Simulation summary

Calculations on a (110)-oriented film of AgAuHf (thickness: approx. 8 Å) with DFT-r2SCAN yield a density of states within about 0.2 eV of the Fermi level of 0.535 states/eV per atom. With r2SCAN+rVV10, we obtain for an Ir_Ga center (site 1 of 2) in β-gallium(III) selenide (Cc) (1-in-12 replacement) (remark: doubtful: it includes the strain energy of another functional's geometry) a substitution energy of 3.31 eV. With DFT-HSE06, we obtain for ZrMoWO8 (Cc) an onset of strong absorption (10 per μm) of 4.839 eV, a reflectance at 589 nm of 14.12 %, a refractive index at 589 nm of 2.204, an extinction coefficient at 589 nm of 0.000, a refractive index at 193 nm of 2.583 and an extinction coefficient at 193 nm of 1.184. Calculations on a (001)-oriented surface of InPd4Pt2 (C2/m) (12.5 Å thin film) with r2SCAN+SOC yield a density of states within about 0.2 eV of the Fermi level of 0.889 states/eV per atom. Calculations on a Sc_Nb center (next to 2 Al, 6 Mo and 6 Nb) in AlMo5Nb6 (C2/m) (1-in-12 replacement) with PET-OMat-S (machine-learned potential) yield a substitution energy of 0.52 eV. Calculations on a Si_Ga center in Ga6Ta10C (P-31m) (1-in-12 replacement) with DFT-PBEsol yield a density of states within about 0.4 eV of the Fermi level of 0.430 states/eV per atom. With DFT-r2SCAN, we obtain for a (101)-oriented surface of Hg2SiS4 (I-42m) (15.1 Å thin film) an ionization potential of 6.45 eV. With r2SCAN+D3(BJ)+SOC, we obtain for a (001)-oriented surface of AlW4Se8 (F-43m) (15.2 Å thin film) a work function of 4.62 eV.